First-principles data

| formula | space group | theory | remark | formation energy [eV/atom] |
|---|---|---|---|---|
| NbMnGe | P-62m | LAK | doubtful: it includes the strain energy of another functional's geometry | -0.22 |
| TaNb2WGe4 | R3m, #160 | PET-OMAD-S (machine-learned potential) | - | 0.11 |
| In2Al3NAs4 | R3m, #160 | DFT-PBEsol | - | -0.22 |
| W2Ti2Si3Ge | Pmm2, #25 | vdW-DF | - | -0.10 |